DFT results

[HISS] β-trisilicon tetranitride, Mg–vacancy complex (Mg_Si–V_N), on the N site with 3 Si neighbours at a mean 1.74 Å, net spin 1 μB at charge -2 and 0 μB at charge -3 (remark: the pair isn't bound at some charges; such values missed their lab check): photoluminescence linewidth at 0 K for recombination of a valence-band hole with the defect in charge state -3 = 0.58 eV
[HSE] m-hafnium(IV) oxide, interstitial Ru, net spin 2 μB at charge +2 and 1 μB at charge +1 (remark: the spin is unsure; such values missed their lab check): emission FWHM at 0 K for electron capture in charge state +2 = 0.51 eV
[r²SCAN] wurtzite GaN (P63mc), interstitial Mo, net spin 2 μB at charge +4 and 3 μB at charge +3, in a metastable form at charge +4 (remark: one charge would lose its carrier to a band; such values missed their lab check): emission FWHM at 0 K for electron capture in charge state +4 = 0.43 eV
[HISS] m-zirconium(IV) oxide, S atom occupying an O lattice site, on the O site with 3 Zr neighbours at a mean 2.09 Å, net spin 1 μB at charge +3 and 0 μB at charge +2, in a metastable form at charge +2 (remark: it has rearranged away from the named sites; one charge is never the lowest (negative U); such values missed their lab check): emission FWHM at 0 K for electron capture in charge state +3 = 0.57 eV
[r²SCAN] elemental silicon, substitutional Pt impurity, net spin 1 μB at charge +1 and 0 μB at charge 0 (remark: the spin is unsure; such values missed their lab check): photoluminescence linewidth at 0 K for recombination of a valence-band hole with the defect in charge state 0 = 0.08 eV
[HSE] 4H-SiC (P63mc), Ag on Si's site, on the hexagonal site of Si, net spin 1 μB at charge -2 and 0 μB at charge -3, in a metastable form at charge -3 (remark: such values missed their lab check): photoluminescence linewidth at 0 K for recombination of a valence-band hole with the defect in charge state -3 = 0.32 eV
[HISS] low quartz (silicon(IV) oxide), C atom occupying an O lattice site, net spin 2 μB at charge 0 and 1 μB at charge -1 (remark: such values missed their lab check): emission FWHM at 0 K for electron capture in charge state 0 = 0.68 eV, photoluminescence linewidth at 0 K for recombination of a valence-band hole with the defect in charge state -1 = 0.69 eV
[DD-r2SCAN] zinc-blende SiGe (F-43m), Pt atom occupying a Si lattice site, an ordered alloy, net spin 2 μB at charge 0 and 1 μB at charge -1 (remark: the same atoms are lower as another defect; the spin is unsure; such values missed their lab check): photoluminescence linewidth at 0 K for recombination of a valence-band hole with the defect in charge state -1 = 0.10 eV